Calculated properties

According to HSE06, a Nb dopant on a Hf site neighboring an Y dopant on a Hf site in baddeleyite-type hafnium dioxide (charge +1, spin 1/2, about C1 symmetry, nucleus: Y with 7 O at 2.16 to 2.37 Å, part of the defect, 2.37 Å from the atom with the most spin) (remark: the isotropic part lacks core polarization) has a ⁸⁹Y principal hyperfine coupling constant (smallest in magnitude) of 2.56 MHz, an intermediate-magnitude principal value of the ⁸⁹Y hyperfine tensor of 2.93 MHz and a largest-magnitude principal value of the ⁸⁹Y hyperfine tensor of 3.16 MHz. At the HSE06 level, an Al dopant on an Y site in cubic yttrium(III) oxide (charge -1, spin 1/2, on the Y site with 6 O at a mean 2.28 Å, about C1 symmetry, nucleus: Y with 6 O at 2.22 to 2.38 Å, 3.83 Å from the atom with the most spin) (remark: hardly checked against measurements for such a metal; the orbital term is left out, and may be large; the isotropic part lacks core polarization) shows a ⁸⁹Y principal hyperfine coupling constant (smallest in magnitude) of -12.7 MHz, an intermediate-magnitude principal value of the ⁸⁹Y hyperfine tensor of -13.4 MHz and a largest-magnitude principal value of the ⁸⁹Y hyperfine tensor of -18.9 MHz.